Calculated properties

Task: estimate the r2SCAN+rVV10 result for PdBa$_{2}$PH (#11).
Answer: average Bader charge of Ba 1.27 e, average Bader charge of Pd -0.56 e, average Bader charge of P -1.42 e and average Bader charge of H -0.55 e

Task: estimate the r2SCAN+rVV10 result for C13H8AuN3S2 (C2, no. 5).
Answer: average Bader charge of Au 0.77 e, average Bader charge of C 0.14 e, average Bader charge of N -1.32 e, average Bader charge of H 0.10 e and average Bader charge of S 0.29 e